1. GdAg2O4 (C2/c): r²SCAN avg. Bader charge (Ag) 1.01 e, avg. Bader charge (Gd) 2.22 e, avg. Bader charge (O) -1.06 e
2. Y6AuP2Se3 (C2/m): r²SCAN avg. Bader charge (Y) 1.79 e, avg. Bader charge (Au) -2.08 e, avg. Bader charge (P) -2.03 e, avg. Bader charge (Se) -1.52 e
3. Pd4BiAs2 (P42/mnm): r²SCAN avg. Bader charge (Pd) -0.16 e, avg. Bader charge (Bi) 0.68 e, avg. Bader charge (As) -0.01 e
4. SrCu2Te2 (P-3m1): r2SCAN+rVV10 avg. Bader charge (Sr) 1.43 e, avg. Bader charge (Cu) 0.22 e, avg. Bader charge (Te) -0.93 e